NbW₃Mo₈ [Cmmm, orthorhombic] / MACE-MPA-0 (machine-learned potential) / B0: 320 GPa
Ba₄Zr₃O₁₀ [I4/mmm, tetragonal], Br-on-O substitution (Br_O) (site 3 of 4), 1 in 20 / DFT-PBEsol (remark: doubtful) / substitution energy E_sub: 3.89 eV